At the r2SCAN meta-GGA level, the (10-11) surface of LiTaO3 (R3c) (LiNbO3-type structure, 16.9 Å slab, with a stepped cut in a cell of 5.47 × 9.09 Å at 86°, on one of the slab's two faces, for the Li atom 0.66 Å below the outermost atom) (remark: may depend on the slab's thickness; the slab may have begun to change phase, so it may depend on the thickness) shows a Bader charge of 0.91 e and a nearest Li–O separation of 1.916 angstrom.